compound & system & method & remark & quadrupole coupling C_Q of ¹⁷O [MHz] \\
\hline
melt-quenched amorphous InGaZnO$_4$ (quench rate 270 K/ps) & O atom (bonded to 1 In, 2 Ga and 1 Zn at 1.86 to 2.22 Å), pristine structure from quench run 1 & HSE06 on r2SCAN geometries & such values missed their lab check; a learned potential made the glass & -3.78 \\